r²SCAN run on NbNiGe in P4/nmm finished: mean atomic volume = 14.2 Å3/atom
PBEsol run on BeHF in I212121, -2% biaxial strain parallel to (100) finished: minimum optical phonon frequency ω_min at the Γ point (imaginary modes negative) = 128.9 cm⁻¹, average ε∞ = 2.205, mean long-wavelength refractive index = 1.485